Computed values

β-Si3N4(0001) with 6.0 NH2 and 6.0 NH per nm², O atom (in CO; bonded to C; accepting an H bond from N) of reacted CO (turned into CH2NO (with NH2 from the slab, on Si)), coverage 0.67 per nm² by r²SCAN ΔSCF on r²SCAN+rVV10 geometries (remark: not checked against measurements; other products may be lower) -> initial-state part of the O 1s shift (relative to O bonded to C in gaseous CO) -4.54 eV
molybdenum acetylacetonate complex Mo(acac)2 adsorbed on Mo(110), acac: acetylacetonate by rev-vdW-DF2 -> shortest bond from adsorbate Mo to surface Mo 2.55 Å, shortest bond from adsorbate C to surface Mo 2.27 Å, shortest bond from adsorbate H to surface Mo 2.08 Å, shortest bond from adsorbate O to surface Mo 2.14 Å, C-H bond length within the adsorbate 1.15 Å, longest C-C bond length within the adsorbate 1.51 Å